SrCa2NSb in P4/mmm by PET-OMAD-S (machine-learned potential) (remark: doubtful: the cell and its end members may not have kept one structure) => excess enthalpy over a mechanical mixture of Pm-3m Ca3NSb and Pm-3m Sr3NSb 17.29 meV atom⁻¹